unsupported 8-cation-layer ZrO2 (110) slab cleaved from the cubic Fm-3m phase, 36 Å² surface cell, 3 H2O added to each of the top and bottom faces; r2SCAN+rVV10 (remark: not checked against measurements; the film left that phase as it relaxed, and what it became depends on the search; some molecules are loosely bound and turn easily; sensitive to the arrangement of H); deviation of the cation interplanar spacing d_7,8 from its bulk value (planes indexed from the higher-vacuum-level surface) -7.2 %